First-principles data

compound, space group, case, theory, remark, calculated band gap [eV]
PbIn2SnO6, R-3, at 1.5 GPa, HSE, -, 3.1
Nb₄N₅, "I4/m, #87", -, r²SCAN, -, 0.0
B₆As₅Sb, "Pm, #6", -, HSE, -, 1.5
Ag₂CdSnTe₄, "I4̄2m, #121", "ε_[001] = -2%, uniaxial", DFT-LDA, -, 0.0
Ir₃Pd₂Cu, "P3̄m1, #164", under 3 GPa, HSE, -, 0.0
ScIrNiGa, "P6₃mc, #186", -, HSE, -, 0.0
ZrSnS₂Se₂, "C2/m, #12", -, DFT-LDA, -, 0.0
GeCl3F3Si, C2/m, at 3 GPa, r2SCAN+D3(BJ), -, 5.4
Sc₆IrCo₅, "Cmmm, #65", -, HSE, -, 0.0
Ta3Sb4, I4/mmm, -, vdW-DF2, -, 0.0
Ba₃ZnSe₄, "R3̄c, #167", "ε_[0001] = -0.8%, uniaxial", B1WC, -, 2.7
In₃Ga₂As₃Sb₂, "I4̄m2, #119", "ε_[100] = -0.8%, uniaxial", HSE, -, 0.2
GaAl₃SbAs₃, "P3m1, #156", -, HSE, -, 0.7
C8H6I4, P-1, at 4.5 GPa, SCAN, -, 2.1
CsAgCdSe₂, "I4̄m2, #119", in the unit cell of CsAgCdTe₂, GW (G0W0 from r2SCAN), -, 1.7
BaZnInGa₂, "Imm2, #44", -, WC, -, 0.0
ZnY₂GeN₄, "I4̄2m, #121", -, HSE, -, 1.9
IrRh₂Fe₃Co₂, "Fmmm, #69", -, PBEsol+DMFT, -, 0.0
Hf₃S₄Te₂, "C2/m, #12", -, HSE06+D3(BJ), -, 0.0
Ti3Pt3Ge2Si, Imm2, -, HSE, -, 1.7
Zn₃Al₃Si₂TaO₁₄, "P321, #150", -, AK13, -, 4.4
MoAs, "Cmcm, #63", -, HSE, -, 0.0
HfSb, "P2₁3, #198", -, r²SCAN, -, 0.0
PtNiSi₂, "Pm, #6", +0.8% equibiaxial strain in (001), AM05, -, 0.0
Ba₃SrPd₄Te₄, "C2, #5", -, HSE, -, 0.9
C₆H₁₆ClN, "P31c, #159", -, CAM-B3LYP, -, 10.1
scotlandite (PbSO₃), -, [010]–[100] shear strain: +1.2%, LAK, -, 3.8
Fe2CoNi5, Pmmm, -, DFT-LDA, -, 0.0
Mn₅Ga₂Ge, "I4̄m2, #119", +2% biaxial (001) strain at constant perpendicular cell length, HSE12s, not the ground state, 0.0
HgMg₂Zn₂STe₄, "P1, #1", in the unit cell of HgZn₂Cd₂STe₄, HSE, -, 1.8
Ca₄AgTiN₂, "Amm2, #38", -, SOGGA, -, 0.0
Ta₄SnC₂Se, "P6̄m2, #187", -, mBEEF, -, 0.0